Computed values

SrHgF5 (space group C2/c) by r2SCAN → average electron effective mass 10.00 mₑ
C2H6O6Sr (space group P212121) by r2SCAN+rVV10 → average electron effective mass 7.10 mₑ
CdMn2Br6 (space group C2/m) by r2SCAN+U+rVV10 → average electron effective mass 0.42 mₑ
Tl2Ti(BO3)2 (space group R-3m) by r2SCAN+rVV10 → average electron effective mass 1.80 mₑ
PdAu2F6 (space group P-1) by r2SCAN+rVV10 → average electron effective mass 1.70 mₑ
MgNi2O4 (space group Cm) by r2SCAN+U → average electron effective mass 0.87 mₑ
AgMnSnS4 (space group Imma) by r2SCAN → average electron effective mass 0.49 mₑ
Ba2PdTiO6 (space group Fm-3m) by r2SCAN → average electron effective mass 0.37 mₑ